## OH adsorbed on the silicon-terminated (112) face of tetragonal MoSi2 already covered with 12.1 oxygen atoms per square nanometer, simulation cell of 1.24 nm² in the surface plane
rev-vdW-DF2 results
remark: this method missed its lab check on clean surfaces; the surface itself rearranges; the layer rearranges into a higher form than its reference, and a lower one may exist; the layer has a lower arrangement that the search missed; may include a further rebuilding of the surface
ΔE_form (ref. H2O(g) and H2(g)): -1.75 eV
shift in adsorption energy vs. the clean surface (positive if weaker): -0.41 eV

## B3 AlSb, substitutional Be impurity at the Al site, -1 charge state, 1 × 10²⁰ defects per cm³, excluding phonon scattering by free carriers
r2SCAN + T-matrix and Boltzmann transport results
remark: this method missed its lab check on dopants that give free carriers
LTC at room temperature with the defect modelled solely by its mass difference ΔM: 58.5 W/(m K)

## t-phase ZrO2 (P42/nmc) with 6.25% Pb (cation-site basis) and 3.12% compensating O vacancies (O-site basis), fully relaxed, single Zr30Pb2O62 SQS
HSE06 on r2SCAN+rVV10 geometries results
remark: the same calculation in r2SCAN+rVV10 missed its lab check
relative energy with respect to the ferroelectric Pca2_1 phase: 11.8 meV per formula unit

## MeCpH adsorbed on Ir(211), MeCpH: 1-methylcyclopentadiene
optB88-vdW//rev-vdW-DF2 results
remark: the same calculation in rev-vdW-DF2 missed its lab check on binding energies
ΔG_ads (harmonic approximation, 200 °C, 10 Pa): -1.83 eV
ΔG_ads (harmonic approximation, 300 °C, 10 Pa): -1.53 eV
ΔG_ads (harmonic approximation, 400 °C, 10 Pa): -1.24 eV

## boron-doped amorphous silica (4 B per 15 Si, Si30B8O72 supercell), reaction Si-O + HF → Si-F + H-O of one molecule with one Si-O bond, single reaction site picked for a low TS: breaking bond 1.62 Å, first shell of attacked Si 4 O, first shell of leaving O 2 Si, angle at leaving atom 130°
r2SCAN+rVV10 results
remark: this method missed its lab check on reaction energies; the glass is a bond-switching model; the attacked bond doesn't fully break
reaction energy relative to the gas-phase molecule and the pristine glass (negative = exothermic): 0.12 eV

## cleavage of the Si–Cl bond in the SiH(SiH3)2–Cl cluster model of halogen-etched silicon by OH⁻ in aqueous solution, adduct-free direct pathway, 1 M etchant, 3 added explicit waters
LC-ωPBE-D3(BJ)/SMD//B3LYP-D4 results
remark: this method missed its lab check; rough, as its top isn't a saddle
Δ‡G at 25 °C (greatest increase from the reactants or any preceding local minimum): 41.1 kJ/mol
log₁₀(k_TST/s⁻¹) per bond (25 °C, [etchant] = 1 M): 5.6

## an isolated pair of neutral Na and Mo atoms, lowest electronic state found
scalar-relativistic r2SCAN results
energy of the second-lowest electron configuration found relative to the lowest at r = 0.2 Å: 0.69 eV
energy of the second-lowest electron configuration found relative to the lowest at r = 0.25 Å: 0.36 eV
energy of the second-lowest electron configuration found relative to the lowest at r = 0.3 Å: 0.38 eV
energy of the second-lowest electron configuration found relative to the lowest at r = 0.35 Å: 0.15 eV
energy of the second-lowest electron configuration found relative to the lowest at r = 0.4 Å: 0.42 eV
energy of the second-lowest electron configuration found relative to the lowest at r = 0.6 Å: 0.29 eV

## SiHI surface species on NiSi(010) with Ni and Si in the outermost layer (axis lengths b < a < c)
optB88-vdW//rev-vdW-DF2 results
remark: the same calculation in rev-vdW-DF2 missed its lab check
formation energy E_f with respect to gaseous SiH4, HI and H2: -2.03 eV

## HCHO on am-Al2O3 with a surface OH concentration of 7.2×10¹⁴ cm⁻², undissociated, 0.90 molecules/nm²
RPBE-D3//r2SCAN+rVV10 results
remark: not checked against measurements; one small patch, and a learned potential made the glass; the surface is metastable, as it has a lower form; at best metastable, as a reacted form is lower in r2SCAN+rVV10
adsorption energy (negative if bound): -0.72 eV

## *CH3NHCCH2 → *CH2CNHCH2 + *H over Rh(111)
r2SCAN+rVV10//rev-vdW-DF2 results
remark: the same calculation in rev-vdW-DF2 missed its lab check; the slab's lower magnetic state isn't used
energy barrier for the surface reaction from the adsorbed initial state: 0.77 eV

## Ta2Si [I4/mcm], randomly placed Si vacancies, 6.2 per 100 lattice sites, or 19% of the Si sites
PBEsol results
shortest Si–Si distance: 2.44 Å
minimum Si–Ta nearest-neighbor distance: 2.53 Å
shortest Ta–Ta distance: 2.69 Å

## copper interstitial in amorphous SiBCN with 8% hydrogen, averaged over the lowest-energy site in each cell
DD-PBE0 on r2SCAN geometries results
remark: not checked against measurements; the glass is a bond-switching model; the guest binds to a flaw of the glass in some cells; a charge between them is left out, as it didn't stay on the guest
trap level Et − Ev (+/-): 2.07 eV

## beta-Ga2O3, substitutional Ni impurity at the Ga site, charge-state-specific ground-state geometry
HSE06 results
remark: the supercell may bias an open shell's anisotropy; not checked against measurements
shift of the defect formation energy on -1.5% hydrostatic volume change, q = -1, Fermi level pinned at the valence band maximum: 43 meV
shift of the defect formation energy on +1.5% hydrostatic volume change, q = -1, Fermi level pinned at the valence band maximum: -45 meV
formation enthalpy change of the defect in charge state -1 with -2% equibiaxial strain in the (001) plane, Fermi energy at the valence-band edge: 72 meV
formation enthalpy change of the defect in charge state -1 with +2% equibiaxial strain in the (001) plane, Fermi energy at the valence-band edge: -200 meV
strain-induced shift in formation energy for charge state q = -1 with EF at the valence band maximum, uniaxial stress along [100], ε = -1%: 11 meV
strain-induced shift in formation energy for charge state q = -1 with EF at the valence band maximum, uniaxial stress along [100], ε = +1%: -14 meV

## cassiterite (SnO2), defect pair of a substitutional F impurity at the O site and a substitutional Zn impurity at the Sn site, charge -1, atom: F with 2 Sn at 2.10 to 2.13 Å, 1 Zn at 2.37 Å and 1 O at 2.67 Å, part of the defect
HSE06 ΔSCF on r2SCAN geometries results
remark: such values missed their lab check, which had only other elements
F 1s core-level shift with respect to F_O in the +1 charge state: -1.30 eV

## gaseous YCl3(OH2), name: aquatrichloroyttrium
CCSD(T)//ωB97X-D3(BJ) results
remark: not checked against measurements
IP_vert: 11.20 eV
AIE: 10.14 eV
vertical first electron affinity: 0.53 eV
adiabatic electron affinity: 0.81 eV
vertical photodetachment energy of the anion: 1.46 eV

## quartz (SiO2) [P3221, no. 154], defect pair of a substitutional Al impurity at the Si site and a F interstitial, charge -1, spin 1/2, about C1 symmetry, nucleus: Si with 4 O at 1.59 to 1.62 Å, 3.14 Å from the atom with the most spin
HSE06 results
remark: the isotropic part lacks core polarization
eigenvalue of A(²⁹Si) closest to zero: -0.48 MHz
²⁹Si principal hyperfine coupling constant (intermediate in magnitude): 0.94 MHz
²⁹Si A-tensor eigenvalue of greatest magnitude: 0.99 MHz

## gas-phase dissociation AlCl2(OMe) → AlCl(OMe) + Cl
ωB97M-V//ωB97X-D3(BJ) results
remark: not checked against measurements
bond dissociation energy at 0 K: 5.11 eV

## Ge [Fd-3m], Frank partial of vacancy type, Burgers vector 1/3⟨111⟩, line along ⟨110⟩, fault plane (111), core structure: 5/7 ring, with every atom fourfold, dipole array with cores 17 Å apart
HSE06 on r2SCAN geometries results
remark: this method missed its lab check; the cell has little or no gap, so it may not be converged
HOMO position above bulk Ev, bulk bandgap 0.77 eV: 0.06 eV
lowest unoccupied state above the bulk valence band maximum, for a bulk band gap of 0.77 eV: 0.28 eV

## an extra Mo atom in hydrogenated amorphous silicon nitride (SiN:H) with 20% H, mean over cells' lowest sites
PBEsol on r2SCAN geometries results
remark: not checked against measurements; the glass is a bond-switching model; this method may prefer other sites; the guest binds to a flaw of the glass in some cells
trap level Et − Ev (3+/2+): 0.23 eV

## bare W(110), ordered monolayer of the carboxylic acid C13H10O2 (R-COOH → RCOO* + ½ H2, R = biphenyl-4-yl)
BEEF-vdW on rev-vdW-DF2 geometries results
remark: not checked against measurements; a small difference, which magnifies errors; at one density or more, a carboxylate has bent over, and binds through its carbon too
ΔE per added molecule (3.54 → 4.04 molecules/nm², ΔE < 0 favorable): -4.7 eV

## bare Ta(110) slab, reaction MoOCl4 → MoOCl3* + Cl*, lateral cell area: 1.23 nm²
RPBE//r2SCAN+rVV10 results
remark: not checked against measurements; other bonds change too
energy of the adsorbed products relative to the separated reactants, with surface annealing: -6.36 eV

## beta-Si3N4 [P63/m, no. 176], substitutional C impurity at the Si site, neutral defects, 1 × 10²⁰ cm⁻³, directionally averaged
r2SCAN + T-matrix and Boltzmann transport results
remark: this method missed its lab check; this method makes the pure crystal's conductivity far too high; a defect's relative effect may be much too large
decrease in the lattice contribution to the thermal conductivity at room temperature: 22 %

## RuOF* on Zn-precovered Ru(0001), 13.8 Zn nm⁻², simulation cell of 1.02 nm² in the surface plane
rev-vdW-DF2 results
shortest Ru(adsorbate)–Ru(surface) bond length: 2.59 Å
shortest Ru-Zn distance (adsorbate Ru, surface Zn): 2.59 Å
shortest F-Zn distance (adsorbate F, surface Zn): 1.97 Å
shortest O-Zn distance (adsorbate O, surface Zn): 1.97 Å
length of the Ru–F bond in the adsorbed state: 2.16 Å
length of the Ru–O bond in the adsorbed state: 1.95 Å

## gas-phase dissociative ionization e⁻ + Zr(MeCp)2Me(OMe) → Zr(MeCp)2(OMe)⁺ + CH3 + 2 e⁻
r2SCAN-D4//ωB97X-D3(BJ) results
remark: not checked against measurements
reaction threshold energy from thermochemistry at 0 K: 7.77 eV

## 2H-WSe2 (P63/mmc) with Ta on 4.17% of the W sites (6.7×10²⁰ cm⁻³), bulk layered crystal, periodic array of neutral dopants, at the undoped r2SCAN+rVV10 lattice, no spin-orbit coupling
HSE06 on r2SCAN+rVV10 geometries results
remark: not checked against measurements
valence band maximum minus Fermi energy for the pristine crystal with an equal number of holes in the rigid-band picture: 0.295 eV
DOS at the Fermi level in the rigid-band approximation (undoped host, same hole density): 5.2e+21 per eV per cm³

## wurtzite AlN, C interstitial, spin state with total moment 1 μB for defect charge -1 and 0 μB for defect charge -2, metastable form of the defect at charge -2
HSE06 results
remark: such barriers missed their lab check, and real ones can be far lower
classical barrier to electron trapping by the defect in charge state -1, from configuration-coordinate curves: 0.00 eV
Marcus barrier for conduction-band electron capture by the -1 charge state: 0.00 eV

## a-InGaZnO4 model prepared by cooling at 270 K/ps, In atom (bonded to 6 O; to 5 O without the defect; 3.98 Å from the defect) at an O vacancy (charge +2; the missing O was bonded to 2 Ga and 1 Zn; nearest metals Ga at 2.1 Å, Ga at 2.7 Å, Zn at 2.7 Å, Ga at 3.4 Å and Zn at 3.9 Å)
HSE06 on r2SCAN geometries results
remark: such values missed their lab check, which had only other elements; a learned potential made the glass
C_Q (e²qQ/h) of ¹¹⁵In: -243 MHz

## am-In2O3, O atom (bonded to 3 In; 3.95 Å from the defect) at an O vacancy (charge +2; the missing O was bonded to 3 In; nearest metals In at 2.1 Å, In at 2.1 Å, In at 2.3 Å, In at 3.5 Å and In at 3.6 Å)
LAK on r2SCAN geometries results
remark: such values missed their lab check; a learned potential made the glass; includes a lasting rearrangement of the glass
¹⁷O quadrupole coupling C_Q (eQV_zz/h): 4.76 MHz

## the reaction CH3CHCHC* → CH3CCHC* + H* on Co/Si-terminated CoSi(100)
optB88-vdW//rev-vdW-DF2 results
remark: the same calculation in rev-vdW-DF2 missed its lab check
energy barrier for the surface reaction from the adsorbed initial state: 0.81 eV

## gaseous InO, name: indium monoxide
ωB97X-D3(BJ) results
zero-point energy EZP: 0.032 eV
vibrational constant ωe: 517 cm⁻¹

## gaseous WO2Br2, name: dibromodioxotungsten
PBE0-D3(BJ)//ωB97X-D3(BJ) results
remark: not checked against measurements
IP_vert: 11.14 eV
AIE: 11.07 eV
vertical first electron affinity: 1.73 eV
adiabatic electron affinity: 2.25 eV
vertical photodetachment energy of the anion: 2.85 eV

## α-ThSi2-type CaSi2, r2SCAN-relaxed structure
HSE06 + Boltzmann transport with a constant mean free path results
remark: the same calculation in r2SCAN missed its lab check
ordinary RH (B ∥ a, B → 0, 295 K): 1.35 ×10⁻¹⁰ m³/C
ordinary weak-field Hall coefficient at 295 K with the field along the c axis (negative for electron-like carriers): 1.23 ×10⁻¹⁰ m³/C
direction-averaged ordinary low-field Hall coefficient RH at 295 K (negative for electrons): 1.31 ×10⁻¹⁰ m³/C